When Na3Ga2(PO4)2F3 (Cmcm) is calculated with r²SCAN, the mean atomic volume is 11.7 Å^3/atom.

We ran HSE on orthorhombic Be3SiPS2Cl3 (I212121, no. 24) and found that its calculated direct band gap is 4.35 eV.

We ran HSE06, as a correction to r2SCAN on an orthorhombic Y2TiO5(210) slab (Pnma, no. 62) (against: GaAs) and found that its ionization potential from the HSE06 hybrid functional is 7.30 eV and its electron affinity (EA) from the HSE06 hybrid functional is 2.11 eV.

When CaHgC4 (Fmmm) is calculated with r2SCAN+rVV10, the mass per unit volume is 5.66 g/cm3, the decomposition energy (negative if stable) is 17 meV atom⁻¹, the cohesive energy (E_coh) is 5.82 eV per atom and the DOS(E_F) is 0.23 per eV per atom.

When the (301) surface of La4Pt6O19 (I23) is calculated with r²SCAN, the surface energy σ is 1.62 J/m².

We ran r2SCAN+rVV10 on rhombohedral W6OBr3Cl7 (R32, no. 155) and found that its mass per unit volume is 6.39 g/cm3, its decomposition energy (negative if stable) is 94 meV atom⁻¹ and its cohesive energy (E_coh) is 4.77 eV per atom.

When hexagonal RhIr (P-6m2, no. 187) (spin-restricted) is calculated with r²SCAN, the mean atomic volume is 14.0 Å^3/atom.

We ran r2SCAN+rVV10 on trigonal Bi10MnTe7 (P-3m1, no. 164) and found that its magnetic moment per atom is 0.00 μB per atom.

When Pa2CBr (R-3m) is calculated with r2SCAN+rVV10, the mass per unit volume is 11.66 g/cm3, the decomposition energy (negative if stable) is 54 meV atom⁻¹, the cohesive energy (E_coh) is 6.54 eV per atom and the DOS(E_F) is 0.97 per eV per atom.

When orthorhombic Li4Hg16Cd13Mn2Se32 (Cmm2, no. 35) is calculated with r2SCAN+rVV10, the mass per unit volume is 6.59 g/cm3, the decomposition energy (negative if stable) is 54 meV atom⁻¹, the cohesive energy (E_coh) is 2.45 eV per atom and the DOS(E_F) is 0.08 per eV per atom.

When orthorhombic CsLaF4 (Pnma, no. 62) is calculated with r²SCAN, the mass per unit volume is 5.31 g/cm3, the decomposition energy (negative if stable) is -11 meV atom⁻¹ and the cohesive energy (E_coh) is 5.34 eV per atom.

When orthorhombic ScGe2VSe6 (F222, no. 22) is calculated with r2SCAN+rVV10, the enthalpy of formation is -0.80 eV per atom.

We ran r²SCAN on tetragonal Ti2ZnSb3 (P-4m2, no. 115) (remark: the magnetic order is undecided) and found that its largest local moment is 0.31 μB, its saturation magnetisation μ_0M_s is 0.00 T, its absolute value of the spin polarization at E_F is 0.00 % and its energy by which FM order is favored over the best competing order is -2.7 meV per magnetic atom.

We ran r²SCAN on a rhombohedral Ti2TcFe(10-17) slab (R-3m, no. 166) and found that its E_vac − E_F is 3.60 eV.

We ran rev-vdW-DF2 on tetragonal InBi (indium monobismuthide) (P4/nmm, no. 129) and found that its enthalpy of formation is 0.00 eV per atom.

We ran r²SCAN on rhombohedral KIn3Ga2O8 (R-3m, no. 166) and found that its modulus of rigidity (G) is 69 GPa and its elastic modulus (E) is 179 GPa.